compound, system, functional, remark, result
Ge-Ge bond cleavage in Ge(GeH3)F2-GeH3 (a cluster model of germanium) by OH⁻ in aqueous solution, "3 additional explicit water molecules, 1 M etchant, associative mechanism", PBE0-D3(BJ)/SMD//B3LYP-D4, this method missed its lab check; the change with temperature is unreliable; ωB97M-V's barriers for Ge and SiGe are far above those from measured etch rates, log10 of the per-bond transition state theory rate in s⁻¹ at 80 °C in 1 M etchant -1.3
"aqueous cleavage of the Si-C bond of Si(OH)3-CH2OH (a cluster model of a low-k film, as made or after a plasma) by water", "3 additional explicit water molecules, pure water, associative mechanism", r²SCAN-D4/SMD//B3LYP-D4, this method missed its lab check; the change with temperature is unreliable, per-bond log10 TST rate (rate in s⁻¹) in water alone at T = 80 °C -12.2; per-bond log10 TST rate (rate in s⁻¹) in water alone at T = 160 °C -9.3